First-principles data

- CO₂ on Ru(0001) with one hcp-hollow O per four surface Ru atoms in a (2×2) arrangement, adsorbed as the whole molecule, 0.99 per square nanometre: r2SCAN+rVV10 net Bader charge of the adsorbate -0.01 e, Φ(with adsorbate) − Φ(without adsorbate) -0.33 eV
- alpha-quartz SiO2 [P3221], interstitial Na: HSE06 (remark: a lower state may be missing; this method missed its lab check on levels) ZPL energy for hole capture by the 0 charge state 7.63 eV, dFC (hole capture, initial charge state 0) 2.97 eV, average phonon energy ⟨ħω⟩ for hole trapping at a defect of charge 0 68 meV, Huang–Rhys factor (lower bound) for hole capture in the 0 charge state 43.8, classical NMP hole-capture barrier (initial charge state 0) 1.83 eV, peak photon energy emitted if hole capture by the 0 charge state is radiative 4.67 eV
- aqueous SiH3-NHSiH3, before any attack on the bond shown by the dash: ωB97M-V/SMD//B3LYP-D4 Wiberg bond order (WBO) of the silicon–nitrogen bond to the leaving group 0.82, IAO charge on the central Si atom 0.95 e, charge of the departing N atom in the intrinsic atomic orbital basis -1.19 e, orbital energy of the HOMO -9.619 eV, E_LUMO (possibly a diffuse state) 1.093 eV
- amorphous indium-zinc oxide (1:1 In:Zn), O atom (bonded to 3 In and 1 Zn at 1.90 to 2.58 Å), pristine, quenched model 3: HSE06 on r2SCAN geometries (remark: such values missed their lab check; a learned potential made the glass; the sign means little, as η is near 1) C_Q(¹⁷O) 2.97 MHz
- amorphous HfO₂ surface with OH at an areal density of 6.7 nm⁻², F atom (bonded to Hf of the surface; accepting an H bond from O) of reacted HF (split into F (on Hf) and H (on O)), surface coverage 0.84 nm⁻²: HSE06 ΔSCF on r2SCAN+rVV10 geometries (remark: its lab check passed, but had no case like this; one small patch, and a learned potential made the glass; other products may be lower) fluorine 1s ionisation energy referred to the adsorbate-free surface's vacuum level after calibration against a single measured line 688.70 eV
- 180° (101̄0) domain wall in wurtzite GaN containing a V_Ga–O_N defect complex, inversion boundary IDB* with zigzag structure, defect charge state -2, located at (0.333, 0.667, 0) and (0.333, 0.667, -0.5) of the paraelectric parent cell, periodic wall area 99 Å² per defect, wall moved without bending: LDA on r2SCAN+rVV10 geometries (remark: not checked against measurements; the defect partly reverses its neighbours; uncorrected for its images' field, which can attract the wall) domain-wall step barrier through the defect, easier direction 2.150 eV, ΔE‡ of the domain-wall step through the defect, harder direction 2.714 eV, overall migration barrier of the domain wall past the defect in the easier direction 3.723 eV, overall activation energy for the domain wall to cross the defect, harder direction 4.756 eV
- amorphous InGaZnO4, O atom (of a hydroxyl; neighbours Zn at 1.99 Å (which has 5 O), Ga at 2.01 Å (5 O), Zn at 2.25 Å (4 O); H at 0.989 Å; 0.99 Å from the defect) at interstitial H (charge +1; as a hydroxyl; nearest metals Ga at 2.5 Å, Zn at 2.5 Å, Zn at 2.7 Å, Ga at 2.7 Å and Ga at 2.8 Å): r2SCAN (remark: not checked against measurements; a learned potential made the glass; includes a lasting rearrangement of the glass; without the cell's charged background, about 0.2 eV higher per unit of positive charge; with the core hole its sign may differ) initial-state O 1s core-level shift (CLS) from the mean O binding energy in the defect-free film 0.42 eV, initial-state contribution to the O 1s binding energy shift, referenced to the same atom with no defect present 0.98 eV
- SiC [P6₃mc], one S atom replacing one Si atom at the (0001)-plane stacking fault SF(4,1), polytype: 4H, Zhdanov order: towards the Si face, charge: 0, reference: same defect at the cubic site in bulk: PBEsol on rescaled r2SCAN geometries (VASP) (remark: not checked against measurements; a lower structure may be missing) relative energy of the site with local cubic stacking 0.3 Å from the fault midplane on the cation-face side -0.126 eV, site energy E_site in cubic (ABC) stacking at a distance of 2.2 Å from the central plane of the fault in the anion-face direction -0.084 eV